{"compound": "bare TiN(100) surface", "system": "surface Ti atom (bonded to 5 N, and to S of the adsorbate; 0.1 Å below the adsorbate-free surface's top heavy atom) beside intact adsorbed MeSH, θ = 0.86 nm⁻²", "method": "r2SCAN ΔSCF on r2SCAN+rVV10 geometries", "remark": "its lab check passed, but had no case like this", "Ti 2p3/2 relative binding energy (substrate line set to zero) [eV]": 0.07, "initial-state term of ΔE_B(Ti 2p3/2) relative to the substrate line [eV]": 0.14, "screening component of the substrate-referenced titanium 2p3/2 binding-energy shift [eV]": -0.07}
{"compound": "pristine C54 TiSi2(001)", "system": "surface Ti atom (bonded to 7 Si, and to Cl of the adsorbate; 0.1 Å above the adsorbate-free surface's top heavy atom) beside reacted HCl (split into Cl (on Ti) and H (on Si and Ti)), θ = 0.64 nm⁻²", "method": "r2SCAN ΔSCF on r2SCAN+rVV10 geometries", "remark": "its lab check passed, but had no case like this; the thin slab distorts; the surface is metastable, as it has a lower form; includes a rearrangement of the slab; other products may be lower", "Ti 2p3/2 relative binding energy (substrate line set to zero) [eV]": 0.70, "initial-state term of ΔE_B(Ti 2p3/2) relative to the substrate line [eV]": 1.05, "screening component of the substrate-referenced titanium 2p3/2 binding-energy shift [eV]": -0.35}